Formula  System  Functional  Remark  Stable charge state q at EF = EV (amorphous ZrO2) [e]  q at EF = E_CBM of amorphous ZrO2 [e]
hydrogen interstitial close to the amorphous ZrO2/amorphous Al2O3 interface  1.7 Å into the amorphous Al2O3 from interface 1, bonded to 1 O at charge +1, bonded to 1 Al at charge -1  HSE06  one site in one model; shallow levels aren't counted  1  -1
an O vacancy near the interface of amorphous ZrO2 on amorphous SiO2  3.1 Å into the amorphous SiO2 from interface 1, at a site bonded to 2 Si  TASK  one site in one model; shallow levels aren't counted  2  0.00